Computed values

Al16Ni7Mg6 (space group Fm-3m, #225) | r²SCAN | ⟨q_Bader⟩(Mg): 1.53 e | ⟨q_Bader⟩(Ni): -3.72 e | ⟨q_Bader⟩(Al): 1.05 e
RhLa4 (space group I4_1/amd, #141) | r²SCAN | ⟨q_Bader⟩(La): 0.51 e | ⟨q_Bader⟩(Rh): -2.04 e
Zn4MgTe5 (space group P3m1, #156) | r2SCAN+rVV10 | ⟨q_Bader⟩(Mg): 1.60 e | ⟨q_Bader⟩(Zn): 0.61 e | ⟨q_Bader⟩(Te): -0.81 e
epsilon-Sn2Au | r²SCAN | ⟨q_Bader⟩(Au): -0.91 e | ⟨q_Bader⟩(Sn): 0.46 e
CoHf6Si2 (space group P-62m, #189) | r²SCAN | ⟨q_Bader⟩(Hf): 1.00 e | ⟨q_Bader⟩(Co): -2.16 e | ⟨q_Bader⟩(Si): -1.94 e
Ca4FeAl5Si6O26H2 (space group Pm, #6) | r2SCAN+U | ⟨q_Bader⟩(Ca): 1.66 e | ⟨q_Bader⟩(Fe): 1.98 e | ⟨q_Bader⟩(Al): 2.60 e | ⟨q_Bader⟩(H): 0.62 e | ⟨q_Bader⟩(Si): 3.32 e | ⟨q_Bader⟩(O): -1.65 e
InMn4Zr5 (space group P4/mmm, #123) | r²SCAN | ⟨q_Bader⟩(Zr): 0.80 e | ⟨q_Bader⟩(Mn): -0.78 e | ⟨q_Bader⟩(In): -0.88 e
C8H12O2 (space group P-1, #2) | r2SCAN+rVV10 | ⟨q_Bader⟩(C): 0.21 e | ⟨q_Bader⟩(H): 0.07 e | ⟨q_Bader⟩(O): -1.24 e
thallium vanadium sulfide (space group I-43m, #217) | r2SCAN+rVV10 | ⟨q_Bader⟩(Tl): 0.62 e | ⟨q_Bader⟩(V): 1.59 e | ⟨q_Bader⟩(S): -0.86 e
AlY2Ge2 (space group Immm, #71) | r²SCAN | ⟨q_Bader⟩(Y): 1.56 e | ⟨q_Bader⟩(Al): 0.50 e | ⟨q_Bader⟩(Ge): -1.80 e
Au5Ca2Ge3 (space group Ibam, #72) | r²SCAN | ⟨q_Bader⟩(Ca): 1.48 e | ⟨q_Bader⟩(Au): -0.71 e | ⟨q_Bader⟩(Ge): 0.20 e
Sr2Sb2O5 (space group Pnma, #62) | r²SCAN | ⟨q_Bader⟩(Sr): 1.65 e | ⟨q_Bader⟩(Sb): 1.78 e | ⟨q_Bader⟩(O): -1.37 e